- gaseous WHBr3: PBE0-D3(BJ) central-atom-to-ligand W-H distance 1.664 angstrom, central-atom-to-ligand W-Br distance 2.373 angstrom, IAO atomic charge at the W center 0.87 e, central-atom W charge from Bader charge analysis 1.64 e